First-principles data

crystal; space group; theory; result
CsKGeTe3; No. 2; r2SCAN+rVV10; "energy above hull (E_hull) 32 meV atom⁻¹; cohesive energy of the solid 2.97 eV/atom; crystal density 4.23 g/cm³; ΔHf (incl. SOC) -0.761 eV/atom"
Li5NI2; No. 71; HSE06; "theoretical Eg^dir 3.59 eV; theoretical band gap in the presence of spin-orbit coupling 3.48 eV; theoretical Eg^dir (with SOC) 3.58 eV"